Simulation summary

Within r2SCAN+U+rVV10, a (20-1)-oriented surface of O6TiV2 (space group No. 8) is found to have a surface energy of 1.0 J/m².

H2Mg4NiO6 (space group No. 166) was studied in r2SCAN+U+rVV10 (remark: the magnetic order is undecided), where its largest atom-resolved magnetic moment equals 1.70 Bohr magnetons, its net magnetization equals 0.21 T and its energy gain of the FM state over the most stable alternative spin configuration equals 0.0 meV per magnetic atom.

Cr2GeO6 (space group No. 136) was studied in HSE06, where its computed bandgap energy equals 0.9 eV.

AsMgNa (space group No. 129) was studied in r2SCAN+rVV10, where its modulus of elasticity in shear equals 23 GPa and its Young's modulus equals 58 GPa.

Sn3Y (space group No. 38) was studied in r2SCAN, where its average volume per atom equals 27 Å^3/atom.

MgPd5Te (space group No. 123) was studied in r2SCAN, where its particle elongation (Gibbs–Wulff construction) equals 1, its flatness of the equilibrium crystal habit equals 1.174, its mean specific surface energy of the Wulff polyhedron equals 1.16 J/m², its nanoparticle formation energy (size 5 nm) equals -0.307 eV per atom and its ECS sphericity equals 0.94.

Within r2SCAN, ThFe5 (space group P6/mmm) is found to have an E_form of 0.0 eV per atom.

B3W4 (space group No. 12) was studied in r2SCAN, where its modulus of elasticity in shear equals 159 GPa and its Young's modulus equals 412 GPa.